Simulation summary

HSE06 on r2SCAN geometries run on MgZnO2:Mo (space group Pmc2₁) with Mo substituting 6.25% of Mg, [Mo_Mg] = 1.3×10²¹ cm⁻³, ordered alloy, periodic array of neutral dopants, at the undoped r2SCAN lattice, site symmetry 1, no spin-orbit coupling (remark: not checked against measurements; another form is close in energy, and other methods may prefer it) finished: calculated mean energy of the lowest majority-spin Mo d level in the gap (above the valence band edge) = 1.87 eV, calculated bottom of the lowest majority-spin Mo d level in the gap (above the valence band edge) = 1.78 eV, calculated top of the lowest majority-spin Mo d level in the gap (above the valence band edge) = 1.96 eV, filling of the lowest majority-spin Mo d level in the gap = 100 %, share on Mo of the lowest majority-spin Mo d level in the gap = 75 %